Simulation summary

* aqueous [Ce(C4H4O4)(H2O)8]⁺ ion, capped square antiprismatic, doublet, ligand bound by 1 carboxyl O; ligand, in any protonation state: succinate: ωB97M-V/SMD//B3LYP-D4 with no outer waters Wiberg bond order from Ce to the ligand's carboxyl O 0.44, lowest Wiberg bond order from Ce to water 0.27, highest Wiberg bond order from Ce to water 0.30